LiFeF6 (R-3)
functional: PET-OMat-S (machine-learned potential)
volume: 12 Å³/atom

AgInGa4S4Se4 (P-42m), [110]–[001] shear strain: +2.25%
functional: PET-OMAD-S (machine-learned potential)
lowest optical phonon at the zone centre (negative if imaginary): 34.35 cm⁻¹